Calculated properties

formula; system; theory; remark; dTS(Rh-O), breaking bond [Å]; dTS(O-H), forming bond [Å]; rigid-slab imaginary frequency at the first-order saddle point, given as a positive number [cm⁻¹]; net QTAIM charge on the adsorbate in the transition state [e]; ZPE correction to Ea,fwd [eV]
reaction Rh(acac)(CO)2* + H* → Rh(CO)2* + Hacac* on Rh(111) precovered with 10.2 H per nm²; 1.57 nm² cell, Hacac: acetylacetone (enol), acac: acetylacetonate; rev-vdW-DF2; "the barrier may be too low, as DFT didn't follow the whole path; DFT didn't follow the whole path"; 2.80; 0.99; 35; -0.45; 0.08